{"compound": "MoReSn2S8", "space_group": "#25", "system": "Zr_Sn center (site 2 of 2), substituted fraction x = 1/4", "method": "PBE+D3(BJ)", "substitution energy [eV]": -4.03}
{"compound": "yttrium orthoniobate", "space_group": "#13", "system": "(001) slab, 5.3 Å thick layer", "method": "HSE06@PBE", "ionisation energy [eV]": 8.48}